Calculated properties

## the gas-phase protolysis TaCl5 + (CH3)2NNH2 → Ta(CH3N(CH3)NH)Cl4 + HCl
transition-state theory with Eckart tunneling on PW6B95-D3(BJ)//ωB97X-D3(BJ) results
remark: the same calculation in ωB97M-V missed its lab check on rates
log10 of the rate constant in cm³ molecule⁻¹ s⁻¹ (100 °C, high-pressure limit): -15.0
log10 of the rate constant in cm³ molecule⁻¹ s⁻¹ (200 °C, high-pressure limit): -15.0
log10 of the rate constant in cm³ molecule⁻¹ s⁻¹ (300 °C, high-pressure limit): -15.0
log10 of the rate constant in cm³ molecule⁻¹ s⁻¹ (400 °C, high-pressure limit): -15.0

## oxidative addition reaction Pt(PF3)3 + Si2H6 → Pt(SiH3)2(PF3)3 in the gas phase
transition-state theory with Eckart tunneling on ωB97M-V//ωB97X-D3(BJ) results
remark: this method missed its lab check on rates; may be far slower at low pressure
log10 of the rate constant in cm³ molecule⁻¹ s⁻¹ (100 °C, high-pressure limit): -16.8
log10 of the rate constant in cm³ molecule⁻¹ s⁻¹ (200 °C, high-pressure limit): -16.4
log10 of the rate constant in cm³ molecule⁻¹ s⁻¹ (300 °C, high-pressure limit): -16.0
log10 of the rate constant in cm³ molecule⁻¹ s⁻¹ (400 °C, high-pressure limit): -15.8

## the gas-phase addition WO2Cl2 + Si2H6 → WO(SiH3O)(SiH3)Cl2
transition-state theory with Eckart tunneling on ωB97M-V//ωB97X-D3(BJ) results
remark: not checked against measurements; may be far slower at low pressure
log10 of the rate constant in cm³ molecule⁻¹ s⁻¹ (100 °C, high-pressure limit): -31.2
log10 of the rate constant in cm³ molecule⁻¹ s⁻¹ (200 °C, high-pressure limit): -27.8
log10 of the rate constant in cm³ molecule⁻¹ s⁻¹ (300 °C, high-pressure limit): -25.5
log10 of the rate constant in cm³ molecule⁻¹ s⁻¹ (400 °C, high-pressure limit): -23.9

## gas-phase silylation reaction WF6 + Si2Cl6 → W(SiCl3)F5 + SiCl3F
transition-state theory with Eckart tunneling on PBE0-D3(BJ)//ωB97X-D3(BJ) results
remark: not checked against measurements
log10 of the rate constant in cm³ molecule⁻¹ s⁻¹ (100 °C, high-pressure limit): -50.6
log10 of the rate constant in cm³ molecule⁻¹ s⁻¹ (200 °C, high-pressure limit): -43.2
log10 of the rate constant in cm³ molecule⁻¹ s⁻¹ (300 °C, high-pressure limit): -38.3
log10 of the rate constant in cm³ molecule⁻¹ s⁻¹ (400 °C, high-pressure limit): -34.8

## gas-phase reaction CH3CH2OH + cyclo[CH2SiH2CH2SiH2] → CH3CH2OSiH2CH2SiH2CH3, second reactant: a molecular model of a carbosilane ring of two Si; surface modeled: a low-k organosilicate
transition-state theory with Eckart tunneling on PBE0-D3(BJ)//ωB97X-D3(BJ) results
remark: not checked against measurements
log10 of the rate constant in cm³ molecule⁻¹ s⁻¹ (100 °C, high-pressure limit): -29.0
log10 of the rate constant in cm³ molecule⁻¹ s⁻¹ (200 °C, high-pressure limit): -25.9
log10 of the rate constant in cm³ molecule⁻¹ s⁻¹ (300 °C, high-pressure limit): -23.9
log10 of the rate constant in cm³ molecule⁻¹ s⁻¹ (400 °C, high-pressure limit): -22.5

## gas-phase reaction HF + cyclo[NHSiH2NHSiH2] → NH2SiH2NHSiH2F, second reactant: a molecular model of a silazane ring of two Si; surface modeled: silicon nitride
transition-state theory with Eckart tunneling on PW6B95-D3(BJ)//ωB97X-D3(BJ) results
remark: not checked against measurements; a structure keeps a stray imaginary mode
log10 of the rate constant in cm³ molecule⁻¹ s⁻¹ (100 °C, high-pressure limit): -18.1
log10 of the rate constant in cm³ molecule⁻¹ s⁻¹ (200 °C, high-pressure limit): -17.1
log10 of the rate constant in cm³ molecule⁻¹ s⁻¹ (300 °C, high-pressure limit): -16.4
log10 of the rate constant in cm³ molecule⁻¹ s⁻¹ (400 °C, high-pressure limit): -15.8

## the gas-phase silylation Ru(C2H5)Cp(CO)2 + SiH4 → Ru(SiH3)Cp(CO)2 + C2H6
transition-state theory with Eckart tunneling on PBE0-D3(BJ)//ωB97X-D3(BJ) results
remark: not checked against measurements; part of the path wasn't followed, so the barrier may be higher
log10 of the rate constant in cm³ molecule⁻¹ s⁻¹ (100 °C, high-pressure limit): -33.2
log10 of the rate constant in cm³ molecule⁻¹ s⁻¹ (200 °C, high-pressure limit): -28.9
log10 of the rate constant in cm³ molecule⁻¹ s⁻¹ (300 °C, high-pressure limit): -26.1
log10 of the rate constant in cm³ molecule⁻¹ s⁻¹ (400 °C, high-pressure limit): -24.1

## the gas-phase oxidative addition Rh(C2H4)(acac) + NH3 → RhH(C2H4)(acac)(NH2), acac: acetylacetonate
transition-state theory with Eckart tunneling on r²SCAN-D4//ωB97X-D3(BJ) results
remark: the same calculation in ωB97M-V missed its lab check on rates; may be far slower at low pressure; the pair may be trapped as a complex
log10 of the rate constant in cm³ molecule⁻¹ s⁻¹ (100 °C, high-pressure limit): -10.7
log10 of the rate constant in cm³ molecule⁻¹ s⁻¹ (200 °C, high-pressure limit): -11.3
log10 of the rate constant in cm³ molecule⁻¹ s⁻¹ (300 °C, high-pressure limit): -11.6
log10 of the rate constant in cm³ molecule⁻¹ s⁻¹ (400 °C, high-pressure limit): -11.9

## gas-phase reaction Si(CH3)3(OCH3) + cyclo[NHSiH2NHSiH2] → Si(CH3)3(cyclo[NSiH2NHSiH2]) + CH3OH, second reactant: a molecular model of a silazane ring of two Si; surface modeled: silicon nitride
transition-state theory with Eckart tunneling on PW6B95-D3(BJ)//ωB97X-D3(BJ) results
remark: not checked against measurements; a structure keeps a stray imaginary mode
log10 of the rate constant in cm³ molecule⁻¹ s⁻¹ (100 °C, high-pressure limit): -36.4
log10 of the rate constant in cm³ molecule⁻¹ s⁻¹ (200 °C, high-pressure limit): -32.0
log10 of the rate constant in cm³ molecule⁻¹ s⁻¹ (300 °C, high-pressure limit): -29.2
log10 of the rate constant in cm³ molecule⁻¹ s⁻¹ (400 °C, high-pressure limit): -27.1

## gas-phase reaction Ru(C2H5)Cp(CO) + SiH3OH → RuH(OSiH3)(C2H5)Cp(CO), second reactant: a molecular model of a lone silanol, in its smallest model; surface modeled: silica
transition-state theory with Eckart tunneling on PW6B95-D3(BJ)//ωB97X-D3(BJ) results
remark: not checked against measurements
log10 of the rate constant in cm³ molecule⁻¹ s⁻¹ (100 °C, high-pressure limit): -27.0
log10 of the rate constant in cm³ molecule⁻¹ s⁻¹ (200 °C, high-pressure limit): -24.6
log10 of the rate constant in cm³ molecule⁻¹ s⁻¹ (300 °C, high-pressure limit): -22.9
log10 of the rate constant in cm³ molecule⁻¹ s⁻¹ (400 °C, high-pressure limit): -21.7

## addition reaction WOCl4 + BH3 → WH(BH2O)Cl4 in the gas phase
transition-state theory with Eckart tunneling on PW6B95-D3(BJ)//ωB97X-D3(BJ) results
remark: not checked against measurements; may be far slower at low pressure
log10 of the rate constant in cm³ molecule⁻¹ s⁻¹ (100 °C, high-pressure limit): -12.7
log10 of the rate constant in cm³ molecule⁻¹ s⁻¹ (200 °C, high-pressure limit): -12.7
log10 of the rate constant in cm³ molecule⁻¹ s⁻¹ (300 °C, high-pressure limit): -12.7
log10 of the rate constant in cm³ molecule⁻¹ s⁻¹ (400 °C, high-pressure limit): -12.6

## gas-phase reaction Si(CH3)3(OCH3) + SiH(OSiH3)3 → Si(CH3)3(Si(OSiH3)3) + CH3OH, second reactant: a molecular model of a hydride; surface modeled: silica
transition-state theory with Eckart tunneling on ωB97M-V//ωB97X-D3(BJ) results
remark: not checked against measurements
log10 of the rate constant in cm³ molecule⁻¹ s⁻¹ (100 °C, high-pressure limit): -53.8
log10 of the rate constant in cm³ molecule⁻¹ s⁻¹ (200 °C, high-pressure limit): -45.7
log10 of the rate constant in cm³ molecule⁻¹ s⁻¹ (300 °C, high-pressure limit): -40.4
log10 of the rate constant in cm³ molecule⁻¹ s⁻¹ (400 °C, high-pressure limit): -36.7

## gas-phase abstraction Cu(iPr-amd) + OH → Cu(CH3CH(CH3)NC(CH2)NCH(CH3)CH3) + H2O, iPr-amd: N,N'-diisopropylacetamidinate
transition-state theory with Eckart tunneling on PBE0-D3(BJ)//ωB97X-D3(BJ) results
remark: not checked against measurements; overstated, as the saddle lies below the reactants; the pair may be trapped as a complex
log10 of the rate constant in cm³ molecule⁻¹ s⁻¹ (100 °C, high-pressure limit): -9.3
log10 of the rate constant in cm³ molecule⁻¹ s⁻¹ (200 °C, high-pressure limit): -9.2
log10 of the rate constant in cm³ molecule⁻¹ s⁻¹ (300 °C, high-pressure limit): -9.2
log10 of the rate constant in cm³ molecule⁻¹ s⁻¹ (400 °C, high-pressure limit): -9.4

## the gas-phase reaction Al(CH3)3 + Si(OH)(NH2)3 → Al(OSi(NH2)3)(CH3)2 + CH4, second reactant: a molecular model of a silanol on nitride; surface modeled: silicon nitride
transition-state theory with Eckart tunneling on CCSD(T)//ωB97X-D3(BJ) results
remark: not checked against measurements; overstated, as the saddle lies below the reactants
log10 of the rate constant in cm³ molecule⁻¹ s⁻¹ (100 °C, high-pressure limit): -11.9
log10 of the rate constant in cm³ molecule⁻¹ s⁻¹ (200 °C, high-pressure limit): -12.6
log10 of the rate constant in cm³ molecule⁻¹ s⁻¹ (300 °C, high-pressure limit): -13.1
log10 of the rate constant in cm³ molecule⁻¹ s⁻¹ (400 °C, high-pressure limit): -13.4

## gas-phase reaction Hf(CH3)2Cp2 + cyclo[NHSiH2NHSiH2] → Hf(cyclo[NSiH2NHSiH2])(CH3)Cp2 + CH4, second reactant: a molecular model of a silazane ring of two Si; surface modeled: silicon nitride
transition-state theory with Eckart tunneling on PW6B95-D3(BJ)//ωB97X-D3(BJ) results
remark: not checked against measurements; a structure keeps a stray imaginary mode
log10 of the rate constant in cm³ molecule⁻¹ s⁻¹ (100 °C, high-pressure limit): -21.8
log10 of the rate constant in cm³ molecule⁻¹ s⁻¹ (200 °C, high-pressure limit): -20.8
log10 of the rate constant in cm³ molecule⁻¹ s⁻¹ (300 °C, high-pressure limit): -20.1
log10 of the rate constant in cm³ molecule⁻¹ s⁻¹ (400 °C, high-pressure limit): -19.6

## gas-phase silylation reaction Ti(CH3)Cl3 + SiH4 → Ti(SiH3)(CH3)Cl2 + HCl
transition-state theory with Eckart tunneling on PBE0-D3(BJ)//ωB97X-D3(BJ) results
remark: not checked against measurements
log10 of the rate constant in cm³ molecule⁻¹ s⁻¹ (100 °C, high-pressure limit): -37.5
log10 of the rate constant in cm³ molecule⁻¹ s⁻¹ (200 °C, high-pressure limit): -32.2
log10 of the rate constant in cm³ molecule⁻¹ s⁻¹ (300 °C, high-pressure limit): -28.8
log10 of the rate constant in cm³ molecule⁻¹ s⁻¹ (400 °C, high-pressure limit): -26.4

## the gas-phase protolysis HfCl4 + HCOOH → Hf(HCOO)Cl3 + HCl
transition-state theory with Eckart tunneling on ωB97M-V//ωB97X-D3(BJ) results
remark: this method missed its lab check on rates
log10 of the rate constant in cm³ molecule⁻¹ s⁻¹ (100 °C, high-pressure limit): -14.8
log10 of the rate constant in cm³ molecule⁻¹ s⁻¹ (200 °C, high-pressure limit): -14.6
log10 of the rate constant in cm³ molecule⁻¹ s⁻¹ (300 °C, high-pressure limit): -14.4
log10 of the rate constant in cm³ molecule⁻¹ s⁻¹ (400 °C, high-pressure limit): -14.2

## oxidative addition reaction IrCl(CO)3 + NH3 → IrH(NH2)Cl(CO)3 in the gas phase
transition-state theory with Eckart tunneling on ωB97M-V//ωB97X-D3(BJ) results
remark: this method missed its lab check on rates; may be far slower at low pressure
log10 of the rate constant in cm³ molecule⁻¹ s⁻¹ (100 °C, high-pressure limit): -36.6
log10 of the rate constant in cm³ molecule⁻¹ s⁻¹ (200 °C, high-pressure limit): -31.8
log10 of the rate constant in cm³ molecule⁻¹ s⁻¹ (300 °C, high-pressure limit): -28.6
log10 of the rate constant in cm³ molecule⁻¹ s⁻¹ (400 °C, high-pressure limit): -26.3

## the gas-phase silylation Rh(CH2CHCHCH2)Cp + SiH4 → Rh(CH2CHCHCH2)(SiH3) + CpH
transition-state theory with Eckart tunneling on ωB97M-V//ωB97X-D3(BJ) results
remark: not checked against measurements; part of the path wasn't followed, so the barrier may be higher; a far lower saddle may exist; another path may be far faster
log10 of the rate constant in cm³ molecule⁻¹ s⁻¹ (100 °C, high-pressure limit): -32.6
log10 of the rate constant in cm³ molecule⁻¹ s⁻¹ (200 °C, high-pressure limit): -27.8
log10 of the rate constant in cm³ molecule⁻¹ s⁻¹ (300 °C, high-pressure limit): -25.1
log10 of the rate constant in cm³ molecule⁻¹ s⁻¹ (400 °C, high-pressure limit): -23.2

## gas-phase reaction SiHCl3 + HCOOH → SiCl3OCHO + H2
transition-state theory with Eckart tunneling on ωB97M-V//ωB97X-D3(BJ) results
remark: this method missed its lab check on rates
log10 of the rate constant in cm³ molecule⁻¹ s⁻¹ (100 °C, high-pressure limit): -28.3
log10 of the rate constant in cm³ molecule⁻¹ s⁻¹ (200 °C, high-pressure limit): -25.4
log10 of the rate constant in cm³ molecule⁻¹ s⁻¹ (300 °C, high-pressure limit): -23.5
log10 of the rate constant in cm³ molecule⁻¹ s⁻¹ (400 °C, high-pressure limit): -22.1

## gas-phase silylation reaction InF3 + SiH4 → In(SiH3)F2 + HF
transition-state theory with Eckart tunneling on PBE0-D3(BJ)//ωB97X-D3(BJ) results
remark: not checked against measurements
log10 of the rate constant in cm³ molecule⁻¹ s⁻¹ (100 °C, high-pressure limit): -21.6
log10 of the rate constant in cm³ molecule⁻¹ s⁻¹ (200 °C, high-pressure limit): -19.7
log10 of the rate constant in cm³ molecule⁻¹ s⁻¹ (300 °C, high-pressure limit): -18.4
log10 of the rate constant in cm³ molecule⁻¹ s⁻¹ (400 °C, high-pressure limit): -17.4

## gas-phase reaction CoCp(CO)2 + Si(NH2)4 → Co(NHSi(NH2)3)(CO)2 + CpH, second reactant: a molecular model of an amino group; surface modeled: silicon nitride
transition-state theory with Eckart tunneling on ωB97M-V//ωB97X-D3(BJ) results
remark: not checked against measurements; another of the model's groups binds in the highest saddle, which may lie too low; needs a change of spin, so may be far slower
log10 of the rate constant in cm³ molecule⁻¹ s⁻¹ (100 °C, triplet path, high-pressure limit): -31.7
log10 of the rate constant in cm³ molecule⁻¹ s⁻¹ (200 °C, triplet path, high-pressure limit): -28.0
log10 of the rate constant in cm³ molecule⁻¹ s⁻¹ (300 °C, triplet path, high-pressure limit): -25.5
log10 of the rate constant in cm³ molecule⁻¹ s⁻¹ (400 °C, triplet path, high-pressure limit): -23.8

## gas-phase reaction Si(CH3)3(NHSi(CH3)3) + cyclo[NHSiH2NHSiH2] → Si(CH3)3(NHSiH2NHSiH2NHSi(CH3)3), second reactant: a molecular model of a silazane ring of two Si; surface modeled: silicon nitride
transition-state theory with Eckart tunneling on ωB97M-V//ωB97X-D3(BJ) results
remark: not checked against measurements; a structure keeps a stray imaginary mode
log10 of the rate constant in cm³ molecule⁻¹ s⁻¹ (100 °C, high-pressure limit): -28.6
log10 of the rate constant in cm³ molecule⁻¹ s⁻¹ (200 °C, high-pressure limit): -26.3
log10 of the rate constant in cm³ molecule⁻¹ s⁻¹ (300 °C, high-pressure limit): -24.7
log10 of the rate constant in cm³ molecule⁻¹ s⁻¹ (400 °C, high-pressure limit): -23.6

## gas-phase ligand exchange between MoO2F2 and Zn(C2H5)2 to form MoO2(C2H5)F and Zn(C2H5)F
transition-state theory with Eckart tunneling on PBE0-D3(BJ)//ωB97X-D3(BJ) results
remark: not checked against measurements; a lower saddle may exist; overstated, as the saddle lies below the reactants
log10 of the rate constant in cm³ molecule⁻¹ s⁻¹ (100 °C, high-pressure limit): -14.7
log10 of the rate constant in cm³ molecule⁻¹ s⁻¹ (200 °C, high-pressure limit): -14.9
log10 of the rate constant in cm³ molecule⁻¹ s⁻¹ (300 °C, high-pressure limit): -14.9
log10 of the rate constant in cm³ molecule⁻¹ s⁻¹ (400 °C, high-pressure limit): -15.0